DFT results

Calculations on an O atom (bonded to 1 In and 2 Ga; 2.75 Å from the defect) at interstitial H (charge -1; as H on metal; nearest metals Ga at 1.5 Å, Ga at 2.6 Å, Ga at 2.9 Å, In at 2.9 Å and Ga at 3.0 Å) in a-In-Ga-O (cation ratio In:Ga = 1:1) with r²SCAN (remark: such values missed their lab check; a learned potential made the glass; usually not the lowest form at this charge; includes a lasting rearrangement of the glass) yield a quadrupole coupling C_Q of ¹⁷O of 6.09 MHz and a field-gradient asymmetry η of 0.29.

With HSE06 on r2SCAN geometries, we obtain for an O atom (bonded to 1 In and 3 Zn; 3.44 Å from the defect) at an O vacancy (charge +2; the missing O was bonded to 3 In; nearest metals In at 2.0 Å, In at 2.3 Å, Zn at 3.3 Å, In at 3.3 Å and In at 3.6 Å) in a-In-Zn-O (cation ratio In:Zn = 2:1) (remark: such values missed their lab check; a learned potential made the glass; the structure isn't a minimum in HSE06; includes a lasting rearrangement of the glass) a quadrupole coupling C_Q of ¹⁷O of -3.00 MHz.

With r²SCAN, we obtain for an O atom (bonded to 1 In and 2 Ga; 3.03 Å from the defect) at interstitial H (charge -1; as H on metal; nearest metals Ga at 1.8 Å, In at 2.0 Å, In at 2.7 Å, Ga at 3.2 Å and In at 3.4 Å) in a-In-Ga-O (cation ratio In:Ga = 1:2) (remark: such values missed their lab check; a learned potential made the glass; usually not the lowest form at this charge) a quadrupole coupling C_Q of ¹⁷O of 4.67 MHz and a field-gradient asymmetry η of 0.47.

Calculations on an O atom (bonded to 1 Ga and 2 Zn at 1.85 to 1.94 Å) in amorphous Ga-Zn oxide (Ga:Zn = 2:1) (defect-free, quenched sample 8) with r2SCAN with semicore states (remark: such values missed their lab check; a learned potential made the glass) yield a quadrupole coupling C_Q of ¹⁷O of 4.92 MHz.

Calculations on an O atom (bonded to 1 In, 2 Ga and 1 Zn; 2.84 Å from the defect) at an O vacancy (charge 0; the missing O was bonded to 1 In and 2 Ga; nearest metals Ga at 1.6 Å, In at 1.7 Å, Ga at 2.8 Å, Ga at 3.2 Å and Ga at 3.6 Å) in amorphous 2:3:1 indium-gallium-zinc oxide with LAK on r2SCAN geometries (remark: such values missed their lab check; a learned potential made the glass; includes a lasting rearrangement of the glass) yield a quadrupole coupling C_Q of ¹⁷O of 2.03 MHz.

With r²SCAN, we obtain for an O atom (bonded to 2 In and 1 Ga; to 1 In and 2 Ga without the defect; 1.65 Å from the defect) at an O vacancy holding one H (charge +1; as H on metal; the missing O was bonded to 1 In and 2 Ga; nearest metals Ga at 2.0 Å, In at 2.1 Å, Ga at 2.2 Å, Ga at 3.1 Å and In at 3.6 Å) in amorphous 1:4:1 indium-gallium-zinc oxide (remark: such values missed their lab check; a learned potential made the glass) a quadrupole coupling C_Q of ¹⁷O of 5.34 MHz and a field-gradient asymmetry η of 0.10.

Calculations on an O atom (bonded to 2 Ga and 1 Zn; 3.10 Å from the defect) at an O vacancy with one H 3.9 Å away (charge -1; as H on metal; the missing O was bonded to 2 Ga and 2 Zn; the metals nearest to the vacant site are Ga at 1.4 Å, Ga at 1.7 Å, Ga at 2.1 Å, Ga at 3.0 Å and Ga at 3.6 Å) in a-Ga-Zn-O (cation ratio Ga:Zn = 5:1) with LAK on r2SCAN geometries (remark: such values missed their lab check; a learned potential made the glass; metals trap two of the electrons) yield a quadrupole coupling C_Q of ¹⁷O of 5.64 MHz.

With HSE06 on r2SCAN geometries, we obtain for an O atom (bonded to 3 In and 1 Zn; 3.09 Å from the defect) at an O vacancy holding one H (charge +1; as H on metal; the missing O was bonded to 2 In and 2 Zn; nearest metals Zn at 1.9 Å, Zn at 1.9 Å, In at 2.1 Å, In at 2.5 Å and Zn at 3.7 Å) in amorphous In-Ga-Zn oxide (In:Ga:Zn = 3:1:1) (remark: such values missed their lab check; a learned potential made the glass) a quadrupole coupling C_Q of ¹⁷O of -1.55 MHz.

With LAK on r2SCAN geometries, we obtain for an O atom (bonded to 3 Ga; 2.04 Å from the defect) at interstitial H (charge -1; as a hydroxyl; nearest metals Ga at 2.3 Å, Ga at 2.8 Å, Ga at 2.8 Å, Ga at 2.8 Å and Ga at 3.2 Å) in a-In-Ga-O (cation ratio In:Ga = 1:5) (remark: such values missed their lab check; a learned potential made the glass; the structure isn't a minimum in HSE06; metals trap two of the electrons, and in HSE06 such forms are almost never as stable as charge +1; the sign means little, as η is near 1) a quadrupole coupling C_Q of ¹⁷O of -3.48 MHz.

Calculations on an O atom (bonded to 4 In; 3.55 Å from the defect) at an O vacancy holding two H (charge +2; as one H on metal and a hydroxyl; the missing O was bonded to 4 In; nearest metals In at 2.1 Å, In at 2.1 Å, In at 2.4 Å, In at 2.6 Å and In at 3.5 Å) in non-crystalline In2O3 with LAK on r2SCAN geometries (remark: such values missed their lab check; a learned potential made the glass) yield a quadrupole coupling C_Q of ¹⁷O of 1.71 MHz.

With LAK on r2SCAN geometries, we obtain for an O atom (bonded to 3 In and 1 Ga at 1.87 to 2.17 Å) in a-In-Ga-O (cation ratio In:Ga = 3:1) (pristine structure from quench run 5) (remark: such values missed their lab check; a learned potential made the glass) a quadrupole coupling C_Q of ¹⁷O of 1.91 MHz.

With HSE06 on r2SCAN geometries, we obtain for an O atom (bonded to 3 Ga; 3.05 Å from the defect) at interstitial H (charge -1; as H on metal; nearest metals Ga at 1.5 Å, Ga at 2.6 Å, Ga at 3.4 Å, Ga at 3.4 Å and Ga at 3.5 Å) in non-crystalline Ga2O3 (remark: such values missed their lab check; a learned potential made the glass; usually not the lowest form at this charge) a quadrupole coupling C_Q of ¹⁷O of -5.20 MHz.

Calculations on an O atom (bonded to 4 In at 2.07 to 2.22 Å) in a-In-Zn-O (cation ratio In:Zn = 5:1) (pristine structure from quench run 7) with r2SCAN with semicore states (remark: such values missed their lab check; a learned potential made the glass; the sign means little, as η is near 1) yield a quadrupole coupling C_Q of ¹⁷O of 2.44 MHz.

With LAK on r2SCAN geometries, we obtain for an O atom (bonded to 3 In and 1 Zn; 3.01 Å from the defect) at interstitial H (charge +1; as a hydroxyl; nearest metals Ga at 2.4 Å, Zn at 2.4 Å, Zn at 2.6 Å, In at 2.6 Å and In at 2.7 Å) in amorphous 3:2:1 indium-gallium-zinc oxide (remark: such values missed their lab check; a learned potential made the glass) a quadrupole coupling C_Q of ¹⁷O of -1.83 MHz.

With r²SCAN, we obtain for an O atom (neighbours Zn at 1.94 Å (which has 4 O), Zn at 1.95 Å (4 O), Zn at 2.02 Å (4 O), In at 2.23 Å (6 O); 3.99 Å from the defect) at an O vacancy (charge 0; the missing O was bonded to 2 In and 2 Zn; nearest metals In at 1.2 Å, Zn at 2.0 Å, In at 2.5 Å, Zn at 2.7 Å and Zn at 3.6 Å) in a-In-Zn-O (cation ratio In:Zn = 1:5) (remark: such values missed their lab check; a learned potential made the glass) a quadrupole coupling C_Q of ¹⁷O of 2.26 MHz and a field-gradient asymmetry η of 0.49.

Calculations on an O atom (bonded to 1 In, 1 Ga and 1 Zn; to 2 Ga and 1 Zn without the defect; 3.00 Å from the defect) at an O vacancy with one H 2.7 Å away (charge -1; as H on metal; the missing O was bonded to 1 In, 1 Ga and 1 Zn; the metals nearest to the vacant site are In at 1.3 Å, Ga at 1.6 Å, Zn at 2.7 Å, In at 3.1 Å and Ga at 3.4 Å) in amorphous InGaZnO4 generated with a cooling rate of 270 K/ps with LAK on r2SCAN geometries (remark: such values missed their lab check; a learned potential made the glass; metals trap two of the electrons, and in HSE06 such forms are almost never as stable as charge +1) yield a quadrupole coupling C_Q of ¹⁷O of 3.54 MHz.

With HSE06 on r2SCAN geometries, we obtain for an O atom (bonded to 2 In and 2 Ga; 3.76 Å from the defect) at an O vacancy (charge +2; the missing O was bonded to 2 In and 1 Ga; nearest metals Ga at 2.0 Å, In at 2.2 Å, In at 2.6 Å, In at 3.0 Å and Ga at 3.4 Å) in amorphous In-Ga oxide (In:Ga = 2:1) (remark: such values missed their lab check; a learned potential made the glass) a quadrupole coupling C_Q of ¹⁷O of 4.00 MHz.

Calculations on an O atom (bonded to 3 Ga; 3.46 Å from the defect) at an O vacancy holding two H (charge +2; as one H on metal and a hydroxyl; the missing O was bonded to 2 Ga and 1 Zn; nearest metals Ga at 1.5 Å, Zn at 2.4 Å, Ga at 2.5 Å, Zn at 3.1 Å and Zn at 3.3 Å) in a-Ga-Zn-O (cation ratio Ga:Zn = 1:1) with HSE06 on r2SCAN geometries (remark: such values missed their lab check; a learned potential made the glass) yield a quadrupole coupling C_Q of ¹⁷O of 6.26 MHz.

With LAK on r2SCAN geometries, we obtain for an O atom (bonded to 1 In, 2 Ga and 1 Zn at 1.82 to 2.16 Å) in amorphous 1:2:1 indium-gallium-zinc oxide (pristine structure from quench run 5) (remark: such values missed their lab check; a learned potential made the glass) a quadrupole coupling C_Q of ¹⁷O of -2.20 MHz.

With LAK on r2SCAN geometries, we obtain for an O atom (bonded to 3 Zn at 1.83 to 1.95 Å) in amorphous 1:3:6 indium-gallium-zinc oxide (pristine structure from quench run 8) (remark: such values missed their lab check; a learned potential made the glass) a quadrupole coupling C_Q of ¹⁷O of 4.96 MHz.

With LAK on r2SCAN geometries, we obtain for an O atom (bonded to 3 In and 1 Zn; 2.68 Å from the defect) at interstitial H (charge -1; as H on metal; nearest metals In at 1.8 Å, Ga at 1.9 Å, Zn at 2.5 Å, Zn at 3.2 Å and In at 3.3 Å) in amorphous In-Ga-Zn oxide (In:Ga:Zn = 2:1:3) (remark: such values missed their lab check; a learned potential made the glass; usually not the lowest form at this charge; includes a lasting rearrangement of the glass; the sign means little, as η is near 1) a quadrupole coupling C_Q of ¹⁷O of -2.84 MHz.

Calculations on an O atom (bonded to 3 In and 1 Zn; 2.50 Å from the defect) at an O vacancy with one H 2.0 Å away (charge -1; as H on metal; the missing O was bonded to 1 In, 1 Ga and 1 Zn; the metals nearest to the vacant site are Zn at 1.6 Å, Ga at 1.7 Å, In at 2.3 Å, Zn at 3.4 Å and In at 3.4 Å) in amorphous In-Ga-Zn oxide (In:Ga:Zn = 5:1:6) with r²SCAN (remark: such values missed their lab check; a learned potential made the glass; it may ionize in a larger cell; metals trap two of the electrons, and in HSE06 such forms are almost never as stable as charge +1) yield a quadrupole coupling C_Q of ¹⁷O of -1.49 MHz and a field-gradient asymmetry η of 0.39.

With LAK on r2SCAN geometries, we obtain for an O atom (bonded to 1 Ga and 3 Zn; 3.64 Å from the defect) at an O vacancy holding two H (charge +2; as one H on metal and a hydroxyl; the missing O was bonded to 2 Ga and 1 Zn; nearest metals Ga at 1.7 Å, Zn at 2.0 Å, Ga at 2.9 Å, Zn at 3.0 Å and Ga at 3.3 Å) in a-Ga-Zn-O (cation ratio Ga:Zn = 1:5) (remark: such values missed their lab check; a learned potential made the glass) a quadrupole coupling C_Q of ¹⁷O of -2.77 MHz.